DFT results

1. perovskite SrZrO3 with 2 Nb substituting for Zr and 1 Sr vacancy per 8 formula units, lowest arrangement found, stress-free, space group P1, pseudocubic axes a ≤ b ≤ c: PBEsol on r2SCAN+rVV10 geometries (remark: not checked against measurements) mean Born effective charge Z*aa of Nb 7.43 e, average Born effective charge of Nb along the b axis 7.33 e, mean cc component of the Born effective charge tensor of Nb 7.37 e, mean Born effective charge Z*aa of O -2.89 e, average Born effective charge of O along the b axis -2.88 e, mean cc component of the Born effective charge tensor of O -2.93 e